Computed values

## TiBiO₄ [Cmcm, #63]
SevenNet-0 (machine-learned potential) results
highest zone-centre vibration of the computed cell: 820.6 cm⁻¹

## BaSrCu₃O₅ [Amm2, #38]
SevenNet-0 (machine-learned potential) results
highest zone-centre vibration of the computed cell: 542.4 cm⁻¹
energy of mixing from Sr2Cu3O5 and Ba2Cu3O5 in the Cmmm structure: 13.18 meV/atom

## IrPt3B8 [Fmm2]
PET-OMAD-S (machine-learned potential) results
highest zone-centre vibration of the computed cell: 818.1 cm⁻¹

## Sr₂PbSn₃Se₉ [C2, #5]
MACE-MPA-0 (machine-learned potential) results
highest zone-centre vibration of the computed cell: 163.2 cm⁻¹
energy of mixing from PbSnSe3 and SrSnSe3 in the Amm2 structure: 0.564 meV/atom

## Sc4Zn6SiGe [Fmm2]
PET-MAD-S 1.6 (machine-learned potential) results
highest zone-centre vibration of the computed cell: 318.6 cm⁻¹

## Ba₂UMnS₅O [I4mm, #107]
PBEsol results
highest zone-centre vibration of the computed cell: 573.5 cm⁻¹
largest spin moment on one atom: 3.563 μB

## K₃NaOBr₂ [I4mm, #107]
PBEsol results
highest zone-centre vibration of the computed cell: 351.8 cm⁻¹

## GeSb3 [R-3m]
HSE06 results
highest zone-centre vibration of the computed cell: 173.1 cm⁻¹

## Hg₂AlGa₃Se₄ [Cm, #8]
PET-MAD-S 1.6 (machine-learned potential) results
highest zone-centre vibration of the computed cell: 392.9 cm⁻¹
energy of mixing from HgGa2Se2 and HgAl2Se2 in the C2/m structure: -5.106 meV/atom

## TaNb3Ru2 [Amm2]
HSE06 results
highest zone-centre vibration of the computed cell: 271.1 cm⁻¹
energy of mixing from Ta2Ru and Nb2Ru in the I4/mmm structure: -3.431 meV/atom

## Pb₂Si₅Ge₃O₁₈ [Pm, #6]
MACE-MPA-0 (machine-learned potential) results
highest zone-centre vibration of the computed cell: 1035 cm⁻¹

## Rb2Cs2Au8AsP3 [C222]
PET-OMAD-S (machine-learned potential) results
highest zone-centre vibration of the computed cell: 452.1 cm⁻¹
energy of mixing from RbCsAu4P2 and RbCsAu4As2 in the I-4m2 structure: 2.889 meV/atom